First-principles data

We ran r2SCAN on Pd5SrSi2 [#71] and found that its interband ε2 (3 eV) is 9.5 and its interband ε2 (5 eV) is 4.8.
We ran r2SCAN on Zn2BaF7 [#65] and found that its interband ε2 (0.5 eV) is 7.9, its interband ε2 (0.75 eV) is 3.7, its interband ε2 (1 eV) is 2.1, its interband ε2 (1.25 eV) is 1.8, its interband ε2 (1.5 eV) is 1.5 and its interband ε2 (2 eV) is 0.75.
We ran r2SCAN on Pt2MgLi2Si2 [#166] and found that its interband ε2 (3 eV) is 7.3 and its interband ε2 (5 eV) is 7.7.
We ran r2SCAN on Pt8MgLa3 [#160] and found that its interband ε2 (3 eV) is 15 and its interband ε2 (5 eV) is 8.9.
When PtFe7 [#229] is calculated with r2SCAN, the interband ε2 (0.5 eV) is 67, the interband ε2 (0.75 eV) is 38, the interband ε2 (1 eV) is 25, the interband ε2 (1.25 eV) is 27, the interband ε2 (1.5 eV) is 22 and the interband ε2 (2 eV) is 20.
We ran r2SCAN on Pd8Mg2P [#123] and found that its interband ε2 (3 eV) is 12 and its interband ε2 (5 eV) is 5.0.
When GaSmSb2 [#20] is calculated with r2SCAN+rVV10, the interband ε2 (0.5 eV) is 25, the interband ε2 (0.75 eV) is 24, the interband ε2 (1 eV) is 30, the interband ε2 (1.25 eV) is 19, the interband ε2 (1.5 eV) is 17 and the interband ε2 (2 eV) is 17.
When Mo15W [#65] is calculated with r2SCAN, the interband ε2 (0.5 eV) is 14, the interband ε2 (0.75 eV) is 18, the interband ε2 (1 eV) is 20, the interband ε2 (1.25 eV) is 18, the interband ε2 (1.5 eV) is 21 and the interband ε2 (2 eV) is 31.
When Bi3Y8Te4Se [#166] is calculated with r2SCAN+rVV10, the interband ε2 (0.5 eV) is 39, the interband ε2 (0.75 eV) is 17, the interband ε2 (1 eV) is 7.1, the interband ε2 (1.25 eV) is 4.9, the interband ε2 (1.5 eV) is 4.7 and the interband ε2 (2 eV) is 5.8.
When Ga2La3Ge4 [#12] is calculated with r2SCAN, the interband ε2 (3 eV) is 16 and the interband ε2 (5 eV) is 8.2.
When Ga2Zn3La3 [#63] is calculated with r2SCAN, the interband ε2 (0.5 eV) is 56, the interband ε2 (0.75 eV) is 47, the interband ε2 (1 eV) is 35, the interband ε2 (1.25 eV) is 30, the interband ε2 (1.5 eV) is 28 and the interband ε2 (2 eV) is 24.
When Ir3TaCa2 [#194] is calculated with r2SCAN, the interband ε2 (0.5 eV) is 42, the interband ε2 (0.75 eV) is 30, the interband ε2 (1 eV) is 26, the interband ε2 (1.25 eV) is 35, the interband ε2 (1.5 eV) is 25 and the interband ε2 (2 eV) is 24.
When Cu2AgAu2 [P4/mbm] is calculated with r2SCAN, the interband ε2 (3 eV) is 7.8 and the interband ε2 (5 eV) is 4.3.
We ran r2SCAN on Al4Pt4Ca3 [#217] and found that its interband ε2 (3 eV) is 8.7 and its interband ε2 (5 eV) is 4.7.
We ran r2SCAN on Co5CrP [#123] and found that its interband ε2 (3 eV) is 17 and its interband ε2 (5 eV) is 6.5.
When Au3Ge2Sb2 [#12] is calculated with r2SCAN, the interband ε2 (3 eV) is 13 and the interband ε2 (5 eV) is 6.1.